Simulation summary

## Ag2Br5Cs2 (P4/mmm)
r²SCAN+rVV10 results
ħω_p: 2.19 eV
square root of the mean-square Fermi velocity: 5.63 ×10⁵ m/s
λ × ρ0: 62.6 ×10⁻¹⁶ Ω m²
smallest intraband plasma frequency: 0.17 eV
max. plasma freq.: 2.68 eV
ρλ along the most favorable axis: 42.1 ×10⁻¹⁶ Ω m²

## CoLa3Te (P63/m)
r²SCAN+rVV10 results
ħω_p: 2.04 eV
square root of the mean-square Fermi velocity: 2.90 ×10⁵ m/s
λ × ρ0: 37.2 ×10⁻¹⁶ Ω m²
smallest intraband plasma frequency: 1.76 eV
max. plasma freq.: 2.50 eV
ρλ along the most favorable axis: 23.3 ×10⁻¹⁶ Ω m²

## SrZnIn3 (Cmcm)
r2SCAN results
ħω_p: 4.85 eV
square root of the mean-square Fermi velocity: 9.49 ×10⁵ m/s
λ × ρ0: 21.3 ×10⁻¹⁶ Ω m²
smallest intraband plasma frequency: 3.02 eV
max. plasma freq.: 5.82 eV
ρλ along the most favorable axis: 16.0 ×10⁻¹⁶ Ω m²

## Co2La3Sn7 (Cmmm)
r2SCAN results
ħω_p: 3.01 eV
square root of the mean-square Fermi velocity: 3.79 ×10⁵ m/s
λ × ρ0: 23.5 ×10⁻¹⁶ Ω m²
smallest intraband plasma frequency: 1.90 eV
max. plasma freq.: 3.66 eV
ρλ along the most favorable axis: 16.5 ×10⁻¹⁶ Ω m²

## BaN3V (P21/m)
r2SCAN results
ħω_p: 0.57 eV
square root of the mean-square Fermi velocity: 2.15 ×10⁵ m/s
λ × ρ0: 363 ×10⁻¹⁶ Ω m²
smallest intraband plasma frequency: 0.22 eV
max. plasma freq.: 0.80 eV
ρλ along the most favorable axis: 186 ×10⁻¹⁶ Ω m²

## Fe2MnV (P4/mmm)
r2SCAN results
ħω_p: 4.26 eV
square root of the mean-square Fermi velocity: 3.46 ×10⁵ m/s
λ × ρ0: 10.1 ×10⁻¹⁶ Ω m²
smallest intraband plasma frequency: 4.18 eV
max. plasma freq.: 4.41 eV
ρλ along the most favorable axis: 9.02 ×10⁻¹⁶ Ω m²

## MoZr3 (P4/mmm)
r2SCAN results
ħω_p: 5.47 eV
square root of the mean-square Fermi velocity: 4.13 ×10⁵ m/s
λ × ρ0: 7.15 ×10⁻¹⁶ Ω m²
smallest intraband plasma frequency: 4.41 eV
max. plasma freq.: 5.93 eV
ρλ along the most favorable axis: 5.92 ×10⁻¹⁶ Ω m²

## La2PdCu3 (Fmmm)
r2SCAN results
ħω_p: 4.24 eV
square root of the mean-square Fermi velocity: 4.39 ×10⁵ m/s
λ × ρ0: 13.2 ×10⁻¹⁶ Ω m²
smallest intraband plasma frequency: 3.60 eV
max. plasma freq.: 4.57 eV
ρλ along the most favorable axis: 11.9 ×10⁻¹⁶ Ω m²